At the r²SCAN level, Hf2B (R-3m) shows a density of states within about 0.2 eV of the Fermi level of 0.505 states/eV per atom.
At the GGA-PBEsol level, Hg2Cs2Br2I3Cl (Pm) shows a mean electronic relative permittivity of 3.808 and a long-wavelength refractive index (mean over directions) of 1.952.